DFT results

With r2SCAN+rVV10, we obtain for a single Ru adatom on two layers of pseudomorphic Pd on Ru(0001) (remark: the added element's arrangement is assumed) a minimum adatom–Pd distance in the ground-state adsorption geometry of 2.46 angstrom, an adatom z coordinate at its ground-state site, with the clean surface's topmost atom at z = 0 of 1.86 angstrom, a QTAIM (Bader) charge at the minimum-energy site of 0.44 e, a magnitude of the adatom's Hirshfeld magnetic moment (spin only) at the lowest-energy site of 3.13 μB and a ΔE(hcp − fcc) of -0.004 eV.